Computed values

We ran r2SCAN on Eu (space group Cmme) and found that its ρ × λ (worst axis) is 167 ×10⁻¹⁶ Ω m².

When Ba4PtSi3 (space group Pmm2) is calculated with r2SCAN, the ρ × λ (worst axis) is 239 ×10⁻¹⁶ Ω m².

We ran r2SCAN on MgAu2Al2 (space group Pmmn) and found that its ρ × λ (worst axis) is 22.3 ×10⁻¹⁶ Ω m².

When Cu2InGeTe4 (space group I-42m) is calculated with r2SCAN+rVV10, the ρ × λ (worst axis) is 68.4 ×10⁻¹⁶ Ω m².